Calculated properties

[CCSD(T)//ωB97X-D3(BJ)] gas-phase dissociative ionization e⁻ + Hdmpd → CH3CCHC(CH2)CH3 + CH3⁺ + 2 e⁻, parent molecule: 2,4-dimethyl-1,3-pentadiene: thermochemical threshold at 0 K = 13.87 eV